{"compound": "Eu2NiH6", "space_group": "I4/mmm", "method": "DFT-r2SCAN", "computed band gap [eV]": 0.00}